With r²SCAN, we obtain for SrIn2Sn (#11) a volume of 31.2 Å³/atom.